DFT results

Within r2SCAN+rVV10, an F atom (bonded to C; one of 6 alike) of intact adsorbed hexafluoroacetylacetone (enol) on TiN(111), with a full layer of NH in the places of the next N (coverage 1.08 per nm²) (remark: an idealized termination; a bond of the surface opens) is found to have a length of the F–C bond of 1.36 angstrom and a height z (z = 0 at the top heavy atom of the adsorbate-free surface) of 3.2 angstrom. An F atom (bonded to C; one of 2 alike) of intact adsorbed CF2 on a-Al2O3 with F coverage of 7.2 nm⁻² (coverage 0.90 per nm²) was studied in r2SCAN+rVV10 (remark: one small patch, and a learned potential made the glass; the surface is metastable, as it has a lower form; at best metastable, as a reacted form is lower), where its length of the F–C bond equals 1.28 angstrom and its height z (z = 0 at the top heavy atom of the adsorbate-free surface) equals 0.7 angstrom. The magnesium-fluorine pair (Mg_{Si}–F_{i}) in 4H-silicon carbide (4H polytype, charge -1, C1 but nearly Cs symmetry) was studied in PBEsol at r2SCAN's lattice (remark: the structure changed as it relaxed; further local modes may be missing), where its F-C bond distance at the defect site equals 1.434 angstrom and its Mg-F bond distance at the defect site equals 1.789 angstrom.